{"formula": "GaZnON", "sg": "#26", "xc": "derived from HSE06, and from the study of doping limits (r2SCAN, against HSE06's band edges)", "doping-limit window width [eV]": 0.61}
{"formula": "BeHg₃Te₄", "sg": "#215", "xc": "derived from HSE06, and from the study of doping limits (r2SCAN+rVV10, against HSE06's band edges)", "doping-limit window width [eV]": 1.26}
{"formula": "InSbS₃", "sg": "#62", "xc": "derived from HSE06, and from the study of doping limits (r2SCAN+rVV10, against HSE06's band edges)", "doping-limit window width [eV]": 1.15}
{"formula": "GaHgSbTe", "sg": "#160", "xc": "derived from HSE06, and from the study of doping limits (r2SCAN+rVV10, against HSE06's band edges)", "doping-limit window width [eV]": 0.39}
{"formula": "InScTe₃", "sg": "#160", "xc": "derived from HSE06, and from the study of doping limits (r2SCAN+rVV10, against HSE06's band edges)", "doping-limit window width [eV]": 1.24}
{"formula": "BaLiP", "sg": "#194", "xc": "derived from HSE06, and from the study of doping limits (r2SCAN+rVV10, against HSE06's band edges)", "doping-limit window width [eV]": 2.15}
{"formula": "Mg₂BaSb₂", "sg": "#164", "xc": "derived from HSE06, and from the study of doping limits (r2SCAN+rVV10, against HSE06's band edges)", "doping-limit window width [eV]": 2.05}
{"formula": "chalcopyrite ZnGeP2", "sg": "I-42d", "xc": "derived from HSE06+D3, and from the study of doping limits (r2SCAN, against HSE06's band edges)", "doping-limit window width [eV]": 1.79}
{"formula": "chalcopyrite AlCuS₂", "sg": "#122", "xc": "derived from HSE06+D3, and from the study of doping limits (r2SCAN, against HSE06's band edges)", "doping-limit window width [eV]": 1.94}
{"formula": "Sn₃TiO₈", "sg": "#71", "xc": "derived from HSE06, and from the study of doping limits (r2SCAN, against HSE06's band edges)", "doping-limit window width [eV]": 3.63}
{"formula": "roquesite (InCuS₂)", "xc": "derived from HSE06, and from the study of doping limits (r2SCAN, against HSE06's band edges)", "doping-limit window width [eV]": 1.70}
{"formula": "ordered In₀.₅Al₀.₅P", "sg": "#115", "xc": "derived from HSE06, and from the study of doping limits (r2SCAN, against HSE06's band edges)", "doping-limit window width [eV]": 2.69}
{"formula": "MgGeAs₂", "sg": "#122", "xc": "derived from HSE06, and from the study of doping limits (r2SCAN, against HSE06's band edges)", "doping-limit window width [eV]": 1.26}
{"formula": "rhombohedral Sb₂Se₃", "sg": "#166", "xc": "derived from HSE06, and from the study of doping limits (r2SCAN+rVV10, against HSE06's band edges)", "doping-limit window width [eV]": 0.74}
{"formula": "Ca2ZnP2", "sg": "Cmc21", "xc": "derived from HSE06, and from the study of doping limits (r2SCAN, against HSE06's band edges)", "doping-limit window width [eV]": 1.70}
{"formula": "ZnMg₈N₆", "sg": "#193", "xc": "derived from HSE06, and from the study of doping limits (r2SCAN, against HSE06's band edges)", "doping-limit window width [eV]": 2.33}
{"formula": "ZnCu₂Sr₂O₂S₂", "sg": "#139", "xc": "derived from HSE06, and from the study of doping limits (r2SCAN, against HSE06's band edges)", "doping-limit window width [eV]": 0.44}
{"formula": "ZnAlAsSe", "sg": "R3m", "xc": "derived from HSE06, and from the study of doping limits (r2SCAN+rVV10, against HSE06's band edges)", "doping-limit window width [eV]": 1.54}
{"formula": "Cu2CdO4", "sg": "I41/a", "xc": "derived from HSE06, and from the study of doping limits (r2SCAN, against HSE06's band edges)", "doping-limit window width [eV]": 3.11}
{"formula": "Zn₂SrAs₂", "sg": "#164", "xc": "derived from HSE06, and from the study of doping limits (r2SCAN, against HSE06's band edges)", "doping-limit window width [eV]": 2.05}
{"formula": "black P", "sg": "Cmce", "xc": "derived from HSE06, and from the study of doping limits (r2SCAN+rVV10, against HSE06's band edges)", "doping-limit window width [eV]": 2.82}
{"formula": "GaZnCuSe₃", "sg": "#8", "xc": "derived from HSE06, and from the study of doping limits (r2SCAN, against HSE06's band edges)", "doping-limit window width [eV]": 0.95}
{"formula": "ordered Sn₀.₅Ge₀.₅O₂", "sg": "#65", "xc": "derived from HSE06, and from the study of doping limits (r2SCAN, against HSE06's band edges)", "doping-limit window width [eV]": 3.91}
{"formula": "CdBe4Te5", "sg": "I-4m2", "xc": "derived from HSE06, and from the study of doping limits (r2SCAN+rVV10, against HSE06's band edges)", "doping-limit window width [eV]": 2.33}
{"formula": "In4SnSe8", "sg": "R3m", "xc": "derived from HSE06, and from the study of doping limits (r2SCAN+rVV10, against HSE06's band edges)", "doping-limit window width [eV]": 0.55}
{"formula": "Sr2(O2)F2", "sg": "C2/m", "xc": "derived from HSE06, and from the study of doping limits (r2SCAN, against HSE06's band edges)", "doping-limit window width [eV]": 1.87}
{"formula": "InZnAsTe", "sg": "#31", "xc": "derived from HSE06, and from the study of doping limits (r2SCAN+rVV10, against HSE06's band edges)", "doping-limit window width [eV]": 1.08}
{"formula": "ScSbS₃", "sg": "#62", "xc": "derived from HSE06, and from the study of doping limits (r2SCAN+rVV10, against HSE06's band edges)", "doping-limit window width [eV]": 1.20}
{"formula": "AlSiS", "sg": "#166", "xc": "derived from HSE06, and from the study of doping limits (r2SCAN+rVV10, against HSE06's band edges)", "doping-limit window width [eV]": 2.46}
{"formula": "TaCu₂CsSe₄", "sg": "#40", "xc": "derived from HSE06, and from the study of doping limits (r2SCAN+rVV10, against HSE06's band edges)", "doping-limit window width [eV]": 2.21}
{"formula": "ordered AgIn₀.₅Ga₀.₅TeSe", "sg": "#5", "xc": "derived from HSE06, and from the study of doping limits (r2SCAN, against HSE06's band edges)", "doping-limit window width [eV]": 0.99}
{"formula": "InCd₂CuS₄", "sg": "#121", "xc": "derived from HSE06, and from the study of doping limits (r2SCAN+rVV10, against HSE06's band edges)", "doping-limit window width [eV]": 0.83}